We ran r2SCAN+rVV10, averaged at 300 K on Tl3TaSe2S2 (#113) and found that its direction-averaged hole mass is 1.21 m₀.